Relaxed structures from a DFT study of the aqueous cleavage of the Si-N bond of SiF3-N(SiH3)2 (a cluster model of silicon nitride) by acid hydrolysis with H3O⁺; 2 further explicit waters

They can include metastable forms and fragments. Learned potentials proposed many of the starting structures.

The reactants' complex (3 F, 13 H, 1 N, 3 O and 3 Si atoms, charge +1, singlet), relaxed in B3LYP-D4 in a continuum of water:
23
pbc="F F F"
F 2.249 -0.547 2.429
Si 1.694 -0.49 0.933
F 1.817 1.057 0.558
F 2.76 -1.258 0.044
N 0.147 -1.125 0.829
Si -1.105 -0.608 1.976
Si -0.368 -2.35 -0.343
O 0.998 0.084 -2.139
O -0.5 2.913 0.398
O -1.097 1.356 -1.489
H -1.319 -1.65 3.005
H -2.359 -0.393 1.219
H -0.642 0.648 2.607
H 0.819 -3.042 -0.883
H -1.156 -1.737 -1.434
H -1.237 -3.296 0.396
H 1.742 0.675 -2.343
H 0.877 -0.455 -2.937
H -0.237 0.858 -1.791
H -1.135 2.87 1.133
H 0.342 2.599 0.769
H -0.865 2.006 -0.701
H -1.424 1.886 -2.238

The products' complex (3 F, 13 H, 1 N, 3 O and 3 Si atoms, charge +1, singlet), relaxed in B3LYP-D4 in a continuum of water:
23
pbc="F F F"
F 2.454 2.737 1.421
Si 1.048 2.263 1.992
F 1.353 1.256 3.18
F 0.394 3.553 2.651
N -0.194 -1.128 0.059
Si 1.566 -1.226 -0.451
Si -0.928 -2.511 1.006
O -1.595 -0.247 -2.214
O -0.712 2.227 -1.341
O 0.13 1.551 0.921
H 2.343 -0.96 0.773
H 1.749 -0.196 -1.488
H 1.762 -2.598 -0.958
H -2.247 -2.041 1.466
H -1.014 -3.637 0.059
H 0.009 -2.774 2.114
H -0.008 2.548 -1.927
H -0.187 1.899 -0.011
H -1.287 -0.568 -3.077
H -0.274 -0.239 0.599
H -1.029 1.382 -1.743
H -0.776 -0.934 -0.799
H -2.56 -0.355 -2.231

An intermediate (3 F, 13 H, 1 N, 3 O and 3 Si atoms, charge +1, singlet), relaxed in B3LYP-D4 in a continuum of water:
23
pbc="F F F"
F -2.037 2.019 0.1
Si -1.96 0.399 0.24
F -1.981 -0.222 1.743
F -3.611 0.262 0.095
N -0.015 0.625 0.438
Si 0.516 1.038 2.135
Si 0.723 1.749 -0.794
O -1.668 -0.585 -1.071
O 1.712 -1.822 0.195
O 0.236 -2.153 -1.822
H 1.877 1.604 2.006
H 0.538 -0.204 2.925
H -0.419 2.049 2.661
H -0.06 1.669 -2.039
H 0.694 3.101 -0.202
H 2.11 1.286 -0.997
H -0.524 -1.516 -1.576
H 0.419 -0.302 0.279
H -2.469 -0.903 -1.521
H 1.684 -2.548 0.841
H 2.654 -1.636 0.043
H 0.658 -1.823 -2.637
H 0.923 -2.088 -1.043

An intermediate (3 F, 13 H, 1 N, 3 O and 3 Si atoms, charge +1, singlet), relaxed in B3LYP-D4 in a continuum of water:
23
pbc="F F F"
F 1.389 -2.812 0.058
Si 0.485 -1.57 0.558
F 0.559 -2.03 2.151
F -1.139 -1.806 0.52
N 1.089 0.016 0.759
Si 2.113 0.823 -0.417
Si 0.782 0.843 2.28
O -1.53 0.617 -2.062
O -2.834 0.253 0.048
O 0.324 -1.217 -1.364
H 3.003 -0.149 -1.088
H 2.943 1.794 0.338
H 1.332 1.569 -1.434
H 1.778 0.505 3.325
H -0.577 0.511 2.763
H 0.856 2.299 2.009
H -2.72 0.986 0.685
H -2.043 0.486 -2.878
H -1.094 1.484 -2.152
H -2.365 -0.535 0.413
H -2.334 0.495 -0.846
H -0.381 -0.591 -1.69
H 0.365 -1.97 -1.977

An intermediate (3 F, 13 H, 1 N, 3 O and 3 Si atoms, charge +1, singlet), relaxed in B3LYP-D4 in a continuum of water:
23
pbc="F F F"
F 1.736 -1.365 -1.775
Si 0.871 -0.494 -0.723
F -0.518 -1.338 -1.101
F 2.211 0.376 -0.264
N 0.704 -1.11 1.02
Si 0.254 -2.899 1.171
Si -0.426 -0.044 2.033
O -2.242 1.198 -1.97
O 1.12 3.212 -0.987
O 0.088 0.948 -1.136
H 0.861 -3.605 0.031
H -1.217 -2.951 1.192
H 0.84 -3.309 2.462
H -0.541 -0.739 3.329
H 0.239 1.266 2.133
H -1.699 0 1.296
H 1.633 -0.995 1.456
H -2.889 0.861 -1.328
H -2.405 0.694 -2.785
H 0.564 3.873 -1.432
H 1.187 3.513 -0.065
H -0.907 1.006 -1.494
H 0.536 1.903 -1.063
